DFT results

r2SCAN+rVV10 gives one H2O molecule in Hf₂Si₂O₅N₂ glass (site of lowest insertion energy in one supercell, nearest atom of the unperturbed glass 2.21 Å from its center, tightest contact H–O 1.48 Å, thermal motion neglected) (remark: a learned potential made the glass; for the intact gas, which may also react with the glass) a net Bader charge on the molecule of 0.00 e, an internuclear distance of the longest bond in the molecule of 1.007 Å, a maximum displacement d_max of any glass atom of 0.48 Å and a glass strain energy of 0.54 eV.
r2SCAN gives an O atom (bonded to 2 In, 1 Ga and 1 Zn; 3.70 Å from the defect) at interstitial H (charge +1; as a hydroxyl; nearest metals Ga at 2.5 Å, In at 2.6 Å, In at 2.6 Å, In at 2.8 Å and Zn at 3.2 Å) in a-InGaZnO (In:Ga:Zn = 2:3:1) (remark: not checked against measurements; a learned potential made the glass; includes a lasting rearrangement of the glass; without the cell's charged background, about 0.2 eV higher per unit of positive charge; with the core hole its sign may differ) a ΔEB(O 1s, initial state) with respect to the pristine-film O average of 0.35 eV and an initial-state ΔBE(O 1s) vs. the same atom without the defect of -0.06 eV.
PBEsol on r2SCAN geometries gives Na-for-W substitution in amorphous Ru₄₆W₂₈N₂₆ (site average) (remark: not checked against measurements; a learned potential made the glass; only 2 sites gave a value) a substitution energy with bulk Na and bulk W as reference states of 2.01 eV.
r2SCAN on r2SCAN+rVV10 geometries gives an O atom (in C4H10BO2; bonded to B and C; one of 2 alike) of the adsorbed product of the step O-H* + B(OEt)3 → O-B(OEt)2* + EtOH on α-cristobalite SiO₂(101) surface with 4.9 single silanol groups per nm² (at a coverage of 0.61/nm²) (remark: the product may have lower forms) a ground-state QTAIM charge of O of -1.37 e, a Bader atomic charge q(O) in the core-hole final state, hole charge counted of -0.77 e, a number of electrons gained by the adsorbate on core-hole formation from Bader analysis, which overestimates the charge transfer of 0.11 and a difference between the highest and lowest initial-state O 1s shifts of like atoms of 0.29 eV.
PBE0-D3(BJ)/SMD//B3LYP-D4 with no outer waters predicts that the aqueous conversion of [Mn(C3H4N2)2(H2O)5]²⁺ (pentagonal bipyramidal, sextet, ligand bound by 2 ring N, protonated at ring N ×2) to [Mn(C3H4N2)2(H2O)4]²⁺ (octahedral, sextet, ligand bound by 2 ring N, protonated at ring N ×2) (balanced by liquid water; ligand, in any protonation state: pyrazole) (remark: not checked against measurements) has a ΔG° at 25 °C of -24.5 kJ/mol.
PBEsol (partly with r2SCAN force constants) + T-matrix and Boltzmann transport gives interstitial B in rutile GeO2 in P42/mnm (charge +3, no free-carrier scattering, 1e20 defects/cm³, averaged over directions) (remark: the same calculation in r2SCAN missed its lab check on dopants that give free carriers; the defect's scattering is probably a little low) a κL (300 K, massless defect, IFC perturbation only) of 32.7 W/mK.
LAK on r2SCAN geometries gives a Ga atom (bonded to 4 O at 1.81 to 1.95 Å) in amorphous InGaO_x (In/Ga = 2/1) (quenched structure 3, no defects) (remark: such values missed their lab check; a learned potential made the glass) a ⁷¹Ga quadrupolar coupling constant C_Q of -10.8 MHz.
optB88-vdW//rev-vdW-DF2 gives adsorbed Al(CH₃)₂F on the Al-terminated ZrAl₃(110) slab in the D0₂₃ structure (remark: the same calculation in rev-vdW-DF2 missed its lab check on binding energies; some starts fell apart, so it may be short-lived) a ΔG of adsorption at 200 °C and a pressure of 10 Pa, harmonic adsorbate model of -0.11 eV, a ΔG of adsorption at 300 °C and a pressure of 10 Pa, harmonic adsorbate model of 0.17 eV and a ΔG of adsorption at 400 °C and a pressure of 10 Pa, harmonic adsorbate model of 0.45 eV.